First-principles data

compound & space group & method & result \\
\hline
Na2NiFeO4 & P2/m & r2SCAN & maximum magnetic moment on an individual atom 3.84 μ_B; saturation magnetization 0.44 T; magnitude of the spin polarization at the Fermi level 100 %; energetic preference for ferromagnetism over the lowest-lying alternative ordering -41 meV per magnetic atom \\
V8LiO16 & #1 & r2SCAN+U & net magnetic moment μ 0.4 μB per atom \\